Computed values

Compound & Symmetry & System & Method & Surface energy σ [J/m2] \\
\hline
(1 1 0) CaNaP surface & F$\bar{4}$3m & 4.7-Å-thick slab & DFT (PBEsol) & 0.58 \\